First-principles data

When tetragonal Pt2ScSrZn in I-4m2 is calculated with HSE12s, the calculated energy gap is 0.00 eV. We ran GGA-PBEsol on a (10-10)-oriented hexagonal SrZn2 surface in P63/mmc (film 10.0 angstroms in thickness) and found that its nearest-neighbor distance averaged over all atoms is 2.797 angstrom, its film thickness measured between the outermost atomic centers is 8.594 angstrom and its smallest interatomic separation is 2.571 angstrom. When Si substituting for Al (3-fold site) in PdAl3 in P21/m (1 in 36) is calculated with GGA-PBEsol, the DOS within ~0.4 eV of EF is 0.285 states/eV per atom. When a (1 0 0)-oriented surface of tetragonal PuOF (plutonium oxyfluoride) in P4/nmm (film 9.8 angstroms in thickness) is calculated with rMS-RPBEl, the net magnetization is 1.67 Bohr magnetons per atom. We ran N12 on the point defect Sb_Pt in a sheet of HfPtS6Sn (1/4 substitution) (remark: doubtful: it includes the strain energy of another functional's geometry) and found that its substitution energy E_sub is 0.58 eV. We ran DD-r2SCANH on the point defect Br_Cl in rhombohedral ClCuO2Sr2 in R-3m (1/4 substitution) and found that its calculated max. energy gap near EF is 5.418 eV and its calculated HOMO-LUMO gap is 5.418 eV. We ran r²SCAN on a (0 0 1)-oriented surface of tetragonal Li2O (lithium oxide) in P42/mnm (film 13.8 angstroms in thickness) and found that its E_vac − E_CBM is 1.42 eV. We ran r²SCAN on a (101)-oriented film of ordered Ta2Ge0.5Si0.5 (film thickness ~8 Å) and found that its WF is 4.05 eV. We ran GGA-PBEsol on a (11-20)-oriented trigonal FeIr2 surface in P-3m1 (film 6.7 angstroms in thickness) and found that its net magnetization is 0.85 Bohr magnetons per atom. We ran DFT-LDA on Ir3Si2 in P-3m1 (remark: doubtful: it includes the strain energy of another functional's geometry) and found that its ΔEf is -0.64 eV per atom. We ran r2SCAN+SOC on the point defect Sr_i^{0} in rhombohedral Ga4IrRu2Sr in R-3m (periodic cell with 32 atoms) and found that its DOS within ~0.4 eV of EF is 0.497 states/eV per atom. When a 2D sheet of rhombohedral HNbS2 in R3m (4 ML) is calculated with rev-vdW-DF2, the energy of cleavage is 0.36 J m⁻². When Ag10Au2AlSn3 in Pmm2 (close pair) is calculated with WC (remark: doubtful: it includes the strain energy of another functional's geometry), the pair binding energy (negative = bound) is 0.088 eV. When tetragonal CaNRhSi in P4/nmm is calculated with r²SCAN, the DOS within ~0.4 eV of EF is 0.171 states/eV per atom. We ran r2SCAN+D3(BJ) on orthorhombic Mg8PSe7 in Immm (dopants close together) and found that its calculated max. energy gap near EF is 1.868 eV and its calculated HOMO-LUMO gap is 1.868 eV. We ran AM05 on the point defect Ni_Rh in rhombohedral F6InRh in R-3 (1/4 substitution) and found that its maximum local spin moment is 1.839 μB. When tetragonal Al2Co3W in P4/mmm is calculated with HSE (remark: doubtful: it includes the strain energy of another functional's geometry), the ΔEf is -0.14 eV per atom. When a (11-20)-oriented rhombohedral BeCs4P2 surface in R-3m (film 14.9 angstroms in thickness) is calculated with PBEsol+D3(BJ), the calculated energy gap is 0.56 eV. When a (010)-oriented film of C2TaZr (film thickness ~9 Å) is calculated with HSE, the calculated energy gap is 0.00 eV. When a (0 1 0)-oriented orthorhombic Ag2AsS4Tl surface in I222 (film 10.2 angstroms in thickness) is calculated with SCAN+rVV10 (remark: doubtful: it includes the strain energy of another functional's geometry), the surface formation energy is 0.30 J m⁻². When tetragonal CoIr2Mn in I-4m2 is calculated with DFT-LDA, the DOS within ~0.2 eV of EF is 1.087 states/eV per atom, the avg. Fermi velocity vF is 3.284 10⁵ m/s, the spin polarization near the Fermi level is 21.88 % and the maximum local spin moment is 2.157 μB. We ran HSE on the point defect v_Co^{0} (8-fold site) in orthorhombic Al5Co6Ta in Cmmm (36 atoms per supercell, pure elements as reference) (remark: doubtful: it includes the strain energy of another functional's geometry) and found that its defect formation enthalpy ΔHf is 1.54 eV. We ran GGA-PBEsol on a (1 1 0)-oriented orthorhombic Br2CaClIn surface in Cmcm (film 12.2 angstroms in thickness) and found that its calculated energy gap is 2.78 eV. When trigonal Al2GaPSb2 in P3m1 is calculated with HSE, the calculated max. energy gap near EF is 0.256 eV and the calculated HOMO-LUMO gap is 0.256 eV.